DFT results

Compound; Space group; Case; Method; Strain normal to the (0001) plane [%]
TiMoN2; P3m1; (0001) biaxial strain, ε = +2.4%; PBE; -1.433
ordered Ga0.5Al0.5As; P3m1; (0001) biaxial strain, ε = +4.5%; PBEsol; -1.846
TaNbV3Mn; R3m; (0001) biaxial strain, ε = -1%; PBE; 1.020
Mo2Se3Te; P3m1; -0.75% biaxial strain in the (0001) plane; PBE+D3(BJ); 0.316
La2MgIn9; P-3m1; (0001) biaxial strain, ε = +3%; r²SCAN; -2.134
WS2 (tungsten disulfide); P63/mmc; (0001) biaxial strain, ε = +3%; PBE+D3(BJ); -0.924
Pt3Pb2TeS; R3m; (0001) biaxial strain, ε = +0.75%; PBE; -0.683
SnSi2CGe2; P3m1; (0001) biaxial strain, ε = +1%; r²SCAN; -0.321
Cs4Au6S5; P31m; (0001) biaxial strain, ε = +3%; PBEsol; -3.782
Ge3Si5C5Sn3; R3m; (0001) biaxial strain, ε = +1.5%; PBE; -0.533
Pt3SSe5; P3m1; (0001) biaxial strain, ε = +1.5%; PBE+D3(BJ); -2.064
SnTiS2Se2; P3m1; (0001) biaxial strain, ε = +0.5%; rVV10; -0.392
ordered Cd0.5Zn0.5Te; P3m1; (0001) biaxial strain, ε = +3%; PBEsol; -1.884
Mn2IrCoGe2; P-6m2; (0001) biaxial strain, ε = -1%; PBEsol; 0.643
ordered Ga0.5Al0.5As0.5Sb0.5; P3m1; (0001) biaxial strain, ε = -1%; PBEsol; 0.463
2H-silicon carbide; P63mc; (0001) biaxial strain, ε = -0.5%; PBE; 0.092
LiOsO3; R-3c; -3% biaxial strain in the (0001) plane; r²SCAN; 3.688
ordered CdS0.5Te0.5; P3m1; (0001) biaxial strain, ε = +1.5%; PBEsol; -1.274
Au3AgIn; P3m1; (0001) biaxial strain, ε = +1%; LDA; -0.928
O3-NaScO2; -; (0001) biaxial strain, ε = +1.5%; PBEsol; -0.692
Mn3Fe3Sn2; P-6m2; (0001) biaxial strain, ε = -1.5%; PBE; 0.944
IrCo; R-3m; (0001) biaxial strain, ε = -1%; PBEsol; 0.493
MnFeGe; P63/mmc; (0001) biaxial strain, ε = +1%; PBEsol; -0.463
ordered In1.5Al0.5O3; R3; (0001) biaxial strain, ε = -0.8%; PBE; 0.698